First-principles data

According to PET-MAD-S 1.6 (machine-learned potential), a neutral Si vacancy (next to 4 Ge) in Si4CGe3 (P-4m2) (64-atom cell, from the pure elements) has a ΔE$_{f}$ of 1.5 eV.
According to DFT-PBEsol, a neutral indium antisite on the hafnium site (InHf) in Hf$_{2}$In$_{4}$Ga (No. 127) (vs. pure elements, 28 atoms/cell) has a ΔE$_{f}$ of 1.5 eV.
According to PET-OMat-S (machine-learned potential), a neutral silicon antisite on the molybdenum site (SiMo) in NbWMo$_{2}$Si$_{8}$ (No. 139) (vs. pure elements, 24 atoms/cell) has a ΔE$_{f}$ of 4.7 eV.
According to PET-OMAD-S (machine-learned potential), a neutral Ag interstitial in Y4Ag (I4/m) (25-atom cell, Ag-rich) has a ΔE$_{f}$ of 0.5 eV.
According to DFT-PBEsol, a neutral Pd vacancy (12-fold site) in ScPd5Sb (P4/mmm) (28-atom cell, from the pure elements) has a ΔE$_{f}$ of 2.3 eV.
At the DFT-r2SCAN level, a neutral vacancy on the platinum sublattice (VPt) in Pt$_{3}$Pd$_{3}$Ge$_{2}$Si (No. 143) (vs. pure elements, 27 atoms/cell) (remark: doubtful: it includes the strain energy of another functional's geometry) shows a ΔE$_{f}$ of 1.0 eV.
According to DFT-HSE06, a neutral barium self-interstitial ($\mathrm{Ba_{i}}$) in BaCdOPo (No. 186) (vs. pure elements, 32 atoms/cell) (remark: doubtful: it includes the strain energy of another functional's geometry) has a ΔE$_{f}$ of 2.4 eV.
At the DFT-HSE06 level, a neutral tellurium antisite on the molybdenum site (TeMo) (site 2 of 3) in TaMo$_{3}$Se$_{7}$Te (No. 156) (vs. pure elements, 36 atoms/cell) (remark: doubtful: it includes the strain energy of another functional's geometry) shows a ΔE$_{f}$ of 5.1 eV.
At the r2SCAN+D3(BJ)-ATM level, a neutral N interstitial in CaLa4Te5 (I4/m) (30-atom cell, from the pure elements) shows a ΔE$_{f}$ of -1.9 eV.
At the DFT-r2SCAN level, a neutral Fe vacancy in Ba3TiFe2O9 (P-3m1) (30-atom cell, from the pure elements) shows a ΔE$_{f}$ of 6.6 eV.
At the DFT-r2SCAN level, a neutral cesium antisite on the potassium site (CsK) in CsK$_{2}$Au$_{3}$Sb$_{2}$ (No. 166) (vs. pure elements, 32 atoms/cell) shows a ΔE$_{f}$ of 0.1 eV.
According to PBEsol+D3(BJ), a neutral vacancy on the chlorine sublattice (VCl) in CsClF$_{2}$ (No. 58) (vs. pure elements, 32 atoms/cell) (remark: doubtful: it includes the strain energy of another functional's geometry) has a ΔE$_{f}$ of 2.6 eV.